First-principles data

## Si(111), with one H on each top Si atom, then modified (added H: 3.5 per nm²), recoil ejection of SiH2 from the surface, T = 0 K, supercell area 1.15 nm², outward normal recoil of the whole SiH2 species, with its Si atom 0.94 Å deeper than the topmost atom and 2 Si–Si bonds to the surface
RPBE on r²SCAN geometries results
remark: the same calculation in r2SCAN missed its lab check on differences between elements' cohesive energies
unrelaxed removal energy of neutral SiH2 (all atoms fixed): 4.31 eV

## a-Al2O3 (7.2 OH/nm²), Mo(CO)6 adsorbed on a full inhibitor layer of hexanethiol (bound by HexSH + OH* → C6H13S* + H2O; 4.5 per nm²), surface cell area 1.11 nm²
transition-state theory on HSE06-D3(BJ)//r²SCAN+rVV10 results
remark: not checked against measurements; one patch of a glass that a learned potential made; the slab has a lower form; with estimated vibrations
log10 of the molecular desorption rate constant in s⁻¹ at 150 °C: 11.9
log10 of the molecular desorption rate constant in s⁻¹ at 250 °C: 12.8

## MFM capacitor at V = 0 (film: Pca21 HfO2 (001), both electrodes: Ti (0001)), 8 cation planes thick, hcp Ti strained to fit the film, abrupt single-domain model, polarization counted from cubic fluorite, at the interface that the polarization points toward
r²SCAN+rVV10 results
remark: not checked against measurements; the film reconstructed here
d_int (last cation plane of the film to first plane of the electrode): 2.52 Å
electrode rumpling (first atomic layer): 0.58 Å
areal Bader charge density of the nearer half of the electrode: 6.51 e/nm²
average Bader charge of the film's outermost O atoms: -1.40 e
max. height of film O above the film's terminating cation layer: 1.47 Å

## zinc blende GaN with Y on 50% of the cation sites, stress-free, one quasi-random Ga24Y24N48 cell
r²SCAN+rVV10 results
V per cation: 28.77 Å³

## Σ7 (21-30)[0001] symmetric tilt grain boundary in AlB2-type TiB2
RPBE results
remark: not checked against measurements
W_sep (work of separation): 5.15 J m-2

## the gas-phase dissociative electron attachment e⁻ + CHCl=CHCl → CHClCH + Cl⁻, parent molecule: (Z)-1,2-dichloroethylene
ωB97M-V//ωB97X-D3(BJ) results
remark: not checked against measurements
thermodynamic threshold (T = 0 K): 0.47 eV

## gas-phase Ir(OH)⁺ production via e⁻ + Ir(OH)2 → Ir(OH)⁺ + OH + 2e⁻
r²SCAN-D4//ωB97X-D3(BJ) results
remark: not checked against measurements; a ground state's spin is unsure
thermodynamic threshold (T = 0 K): 12.85 eV

## monoclinic HfO2 (P21/c), interstitial Mo, net spin 1 μB at charge +5 and 2 μB at charge +4
r2SCAN results
remark: the spin is unsure; an unsure charge correction; such values missed their lab check
photoluminescence linewidth at 0 K for recombination of a conduction-band electron with the defect in charge state +5: 0.51 eV

## aqueous [Ce(NH3)(OH)(H2O)7]³⁺ ion, capped square antiprismatic, singlet
B3LYP-D4/C-PCM with no outer waters results
O–H bond length for the most positively charged H: 0.971 Å
E_ZPE: 574.8 kJ mol⁻¹
coordination number of Ce: 9

## gaseous Nb(NtBu)(NEt2)3, name: (tert-butylimido)tris(diethylamido)niobium (TBTDEN)
binary-encounter-Bethe (BEB) theory on Hartree-Fock orbitals with an ωB97M-V threshold results
remark: not checked against measurements; Hartree-Fock's electronic state may differ from DFT's
total ionization cross section at an incident electron energy of 8 eV: 0.186 Å²
total ionization cross section at an incident electron energy of 10 eV: 0.869 Å²
total ionization cross section at an incident electron energy of 12 eV: 2.29 Å²
total ionization cross section at an incident electron energy of 15 eV: 6.54 Å²
total ionization cross section at an incident electron energy of 20 eV: 18.3 Å²
total ionization cross section at an incident electron energy of 30 eV: 36.3 Å²

## gaseous InI⁻, doublet, anion of: indium monoiodide
ωB97X-D3(BJ) results
q_Hirshfeld(In): -0.46 e
q_Hirshfeld(I): -0.54 e
Hirshfeld spin on In: 0.93
Hirshfeld spin on I: 0.07

## elementary step SiH2Cl* + * → SiH2* + Cl* on Ir(111)
RPBE//rev-vdW-DF2 results
remark: further bonds break past the saddle
forward activation barrier from the adsorbed reactant: 0.40 eV

## gas-phase dissociative ionization e⁻ + Rh(acac)(C2H4)2 → Rh(acac)(C2H4) + C2H4⁺ + 2 e⁻, acac: acetylacetonato
r²SCAN-D4//ωB97X-D3(BJ) results
remark: not checked against measurements
thermodynamic threshold (T = 0 K): 12.09 eV

## oxidation by aqueous H2O2 of the Si–H bond in SiGe modeled as a Si(GeH3)(SiH3)(OH)–H cluster, reactants plus 3 explicit H2O, etchant conc. 1 M, multistep oxidative route
ωB97M-V/SMD//B3LYP-D4 results
remark: this method missed its lab check
gas-phase electronic component of the free-energy barrier at 25 °C: 18.8 kJ mol⁻¹
ΔΔG‡_solv (continuum model, 25 °C): 49.0 kJ mol⁻¹
vibrational zero-point term in the activation Gibbs energy at T = 25 °C: 1.0 kJ mol⁻¹
thermal enthalpy contribution to the Gibbs free energy of activation at 25 °C: -4.3 kJ mol⁻¹
−TΔS‡ at 25 °C: 62.2 kJ mol⁻¹

## bare TiN(100) slab, tricarbonyl(trimethylenemethane)ruthenium adsorbed on a full inhibitor layer of thiophene (bound by thiophene → C4H3S* + ½ H2; 3.9 per nm²), surface cell area 1.78 nm²
rev-vdW-DF2//r²SCAN+rVV10 results
remark: not checked against measurements
non-dissociative adsorption energy (negative if bound): -0.58 eV

## amorphous indium gallium zinc oxide (In:Ga:Zn = 4:1:1 in atomic ratio) with interstitial oxygen
HSE06 (relaxed in HSE06) results
remark: a learned potential made the glass; not checked against measurements, and a related check on crystals missed
standard deviation over sites of the effective correlation energy U: 0.41 eV

## the aqueous cleavage of the Si-Si bond of Si(OH)2-Si on an edge of a ten-atom cage cut from silicon and capped with H, as on a (100) face (a cluster model of silicon) by HF2⁻, 3 further explicit waters, etchant at 1 mol/L, associative path
ωB97M-V/SMD//B3LYP-D4 results
remark: this method missed its lab check; the change with temperature is unreliable
ΔG‡(80 °C, largest rise from reactants or any earlier minimum): 62.6 kJ mol⁻¹
log10 k (Eyring, per bond, k in s⁻¹, 80 °C, 1 M etchant): 3.6

## clean Rh(111) surface, surface Rh atom (bonded to 2 H and 9 Rh; 0.1 Å above the adsorbate-free surface's top heavy atom; one of 2 alike) beside reacted Si2H6 (split into H2Si2 (on Rh) and 4 × H (on Rh)), surface coverage 1.01 nm⁻²
RPBE ΔSCF on r²SCAN+rVV10 geometries results
remark: its lab check passed, but had no case like this; other products may be lower
Rh 3d5/2 binding energy (referenced to the Fermi level, calibrated to one measured line): 306.84 eV
Rh 3d5/2 chemical shift referenced to the substrate's own Rh 3d5/2 line: -0.38 eV

## (101) surface of α-cristobalite SiO2 with 4.9 Q³ silanols/nm², band of the Si-O stretch of OH bonded to Si (mixed with the torsion of OH bonded to Si; motion of the slab's own bonds; 2 modes per cell) at the reacting site after the step O-H* + Hf(NEtMe)4 → O-Hf(NEtMe)3* + HNEtMe, 1.6 nm² surface cell
rev-vdW-DF2 results
remark: not checked against measurements; the product may have lower forms
infrared intensity per cell for polarization perpendicular to the surface: 51 km/mol

## clean Si(111)-(2×2) with adatoms, neutral In atom on Si's site, 1.54 nm² supercell
rev-vdW-DF2//r²SCAN+rVV10 results
remark: r2SCAN+rVV10 missed its lab check; the reference has a trapped carrier, so it depends on that one's depth
segregation energy from the sixth atomic layer to an adatom's place (negative if favourable): -1.96 eV
segregation energy from the sixth atomic layer to the top atomic layer (a site that bears an adatom) (negative if favourable): -1.16 eV
segregation energy from the sixth atomic layer to the top atomic layer (a threefold site) (negative if favourable): -0.82 eV
subsurface segregation energy from layer 6 to layer 2, negative if favored: -0.63 eV
E_seg (layer 6 → layer 3), negative if favorable: -0.47 eV

## gas-phase reaction CH3N(CH3)CH2CH2NCH2 → CH3N(CH3)CHCH2 + CH2NH
ωB97M-V//PBE0-D3(BJ) results
remark: not checked against measurements
molar reaction enthalpy at 298 K: 54.4 kJ mol⁻¹

## gaseous FeCpCl(CO)2, name: dicarbonylchloro(cyclopentadienyl)iron
ωB97M-V//ωB97X-D3(BJ) results
remark: not checked against measurements
IP_vert: 7.94 eV
adiabatic ionization energy: 7.61 eV
EA_vert: 0.59 eV
EA_adiab: 1.34 eV
negative-ion vertical detachment energy: 2.04 eV

## Cu3SbSe4 (I-42m), r2SCAN structure
r²SCAN + spin-orbit coupling + Boltzmann transport with a constant mean free path results
remark: the same calculation in r2SCAN missed its lab check
low-field Hall coefficient R0 for H ∥ a at T = 295 K: 17.8 ×10⁻¹⁰ m³/C
ordinary weak-field Hall coefficient at 295 K with the field along the c axis (negative for electron-like carriers): -4.29 ×10⁻¹⁰ m³/C
ordinary Hall coefficient R0 in the weak-field limit at 295 K, averaged over directions (negative for electron-like carriers): 10.4 ×10⁻¹⁰ m³/C

## gas-phase reaction MoCl(NH2)4 → MoCl(NH2)3 + NH2
PBE0-D3(BJ) results
length of the Mo-N bond to the dissociating ligand before dissociation: 1.946 Å
total WMBO to the leaving ligand: 1.00
reciprocal of the compliance constant of the bond that breaks: 299 N/m
q_Bader(leaving ligand) in the reactant: -0.43 e
De to unrelaxed fragments: 335 kJ mol⁻¹

## a-Ta2O5 (4.7 OH/nm²), reaction [C4H9S]* + HfCl4 → Cl* + [C4H9S]HfCl3 at a full inhibitor layer of butanethiol (bound by BuSH + OH* → C4H9S* + H2O; 3.1 per nm²), supercell area 1.27 nm², p_gas = 10 Pa
transition-state theory on rev-vdW-DF2//r²SCAN+rVV10 results
remark: not checked against measurements; a lower path may exist; from a constrained structure, not a true saddle; in the adsorbed product the ligand only bridges to the surface; one patch of a glass that a learned potential made; the product can fall back, so it assumes a further step that takes 1 s; the products lie above the transition state; the slab has a lower form; the top may be a constrained point on the way into the layer; with estimated vibrations
log10 of the net rate per site in s⁻¹ at 150 °C, for this reaction in the absence of competing ones: -3.2
log10 of the net rate per site in s⁻¹ at 250 °C, for this reaction in the absence of competing ones: -0.9
log10 of the net rate per site in s⁻¹ at 350 °C, for this reaction in the absence of competing ones: 0.2

## W_Si in CoSi(100) (Co/Si-terminated, site depth 3.0 Å)
RPBE on rescaled rev-vdW-DF2 geometries results
remark: the same calculation in rev-vdW-DF2 missed its lab check on pure metals
segregation energy E_seg with respect to the same type of site at a depth of 4.4 Å (negative if this site is favoured): -0.05 eV

## amorphous mixed oxide of indium, gallium and zinc in the atomic proportions 5:1:6, O atom (bonded to 2 In and 2 Zn; to 1 In and 2 Zn without the defect; 2.96 Å from the defect) at an O vacancy holding two H (charge 0; as two H on metals; the missing O was bonded to 2 In and 1 Ga; nearest metals Ga at 1.8 Å, In at 2.1 Å, Zn at 3.0 Å, In at 3.2 Å and Zn at 3.4 Å)
r2SCAN results
remark: such values missed their lab check; a learned potential made the glass; includes a lasting rearrangement of the glass
¹⁷O NMR quadrupolar coupling parameter C_Q: -2.68 MHz
electric field gradient asymmetry parameter: 0.65

## hydrogen-passivated Si0.5Ge0.5(100)-2×1 surface (one H on each dimer atom), Cl atom (in Cl3Hf; bonded to Hf; one of 3 alike) of the adsorbed product of the step Si-H* + HfCl4 → Si-HfCl3* + HCl, surface coverage 0.82 nm⁻²
PBEsol ΔSCF on r²SCAN+rVV10 geometries results
remark: its lab check passed, but had no case like this; one random arrangement of the alloy; the product may have lower forms
binding energy Eb of the chlorine 2p3/2 level with respect to the vacuum level of the surface without adsorbates (calibrated to one measured line): 204.28 eV

## polar orthorhombic (Pca21) HfO2 with Sn on 6.25% of the cation sites, (111) film at 0% biaxial strain, one quasi-random Hf30Sn2O64 cell
PBEsol results
remark: not checked against measurements
lattice parameter a: 5.236 Å
unit-cell dimension along the b axis: 5.014 Å
unit-cell edge c: 5.043 Å

## wurtzite GaN co-doped with Mg (37.5% of cation sites) and W (12.5% of cation sites), no applied stress, one SQS realization with cell contents Ga24Mg18W6N48
r2SCAN results
remark: not checked against measurements; the gap is narrow, which makes responses unsure
k_t²: 7.5 %

## interstitially incorporated Co in amorphous GeSe2, most stable site in each amorphous cell, cell-averaged
r²SCAN+rVV10 on r²SCAN geometries results
remark: not checked against measurements; a learned potential made the glass; the guest binds to a flaw of the glass in some cells; charge or spin leaves the guest in some cells
ε(0/-) − Ev: 1.03 eV

## gaseous HfFCl3, name: trichlorofluorohafnium
binary-encounter-Bethe (BEB) theory on Hartree-Fock orbitals with an ωB97M-V threshold results
remark: not checked against measurements; Hartree-Fock's electronic state may differ from DFT's
total ionization cross section at an incident electron energy of 200 eV: 10.1 Å²
total ionization cross section at an incident electron energy of 500 eV: 6.01 Å²
total ionization cross section at an incident electron energy of 1000 eV: 3.67 Å²